Simulation summary

Compound	Symmetry	Functional	Shear elastic modulus [GPa]	Elastic modulus [GPa]
Pt2Sn2GeTe2	F-43m	r²SCAN+rVV10	9	25
orthorhombic Cd2MgTe3	Cmc2_1	r²SCAN+rVV10	13	35
trigonal O6RhTc2	P-31m	r2SCAN	66	183
rhombohedral AlCKS6Si3	R3m	r²SCAN+rVV10	54	131
tetragonal GdNaRu3Si3	P4/nmm	r2SCAN	53	134
orthorhombic Cs3O4Sb	Pnma	r²SCAN+rVV10	12	32
orthorhombic HHgO5RhSi	Pnma	PBEsol	57	152
TiSb2	C2/m	r²SCAN+rVV10	40	104
triclinic MnO14TiV4	P-1	r²SCAN+U	28	65
monoclinic CuGaO6Si2	C2/c	r2SCAN	28	64
Cu29Be3Ge4	Cm	r2SCAN	48	132
orthorhombic K2PtTe2	Immm	r2SCAN	12	30